NpPuS3 (Pnma) by DFT-r2SCAN → magnetic moment on the neptunium atom 3.59 μB, magnetic moment on the plutonium atom 4.78 μB